{"compound": "tetragonal Hf2Zn", "space_group": "#139", "system": "Zr_Hf, substituted fraction x = 1/18", "method": "DFT-HSE06", "density of states within about 0.4 eV of the Fermi level [states/eV per atom]": 0.509}
{"compound": "orthorhombic Ba5RhAu2", "space_group": "#55", "method": "MS0", "density of states within about 0.4 eV of the Fermi level [states/eV per atom]": 0.677}
{"compound": "orthorhombic Ta4IrC2", "space_group": "#63", "system": "neutral Ta_Ir, 42 atoms per supercell", "method": "DFT-PBEsol", "density of states within about 0.4 eV of the Fermi level [states/eV per atom]": 0.458}
{"compound": "W2V2S7Se", "space_group": "P1", "method": "HSE06+D3(BJ)", "density of states within about 0.4 eV of the Fermi level [states/eV per atom]": 0.104, "spin polarisation near the Fermi level [%]": -44.69, "largest spin moment on one atom [μB]": 1.030}
{"compound": "tetragonal Y5Ag2In", "space_group": "#140", "method": "r²SCAN+SOC", "density of states within about 0.4 eV of the Fermi level [states/eV per atom]": 1.106}
{"compound": "rhombohedral Ni4Zn", "space_group": "#166", "system": "neutral V_Zn, 35 atoms per supercell", "method": "SOGGA11", "density of states within about 0.4 eV of the Fermi level [states/eV per atom]": 1.428, "spin polarisation near the Fermi level [%]": -40.12, "net spin moment of the cell [μB]": 11.38, "largest spin moment on one atom [μB]": 0.575}
{"compound": "BaIrNiSi2", "space_group": "I-4m2", "system": "Pt substituting for Ni, 1 in 5", "method": "DFT-r2SCAN", "density of states within about 0.4 eV of the Fermi level [states/eV per atom]": 0.495}
{"compound": "tetragonal TaNb4Cu4Si4", "space_group": "#87", "system": "Fe_Cu, substituted fraction x = 1/8", "method": "r²SCAN+rVV10", "density of states within about 0.4 eV of the Fermi level [states/eV per atom]": 0.362, "spin polarisation near the Fermi level [%]": -12.82, "net spin moment of the cell [μB]": 2.807, "largest spin moment on one atom [μB]": 2.489}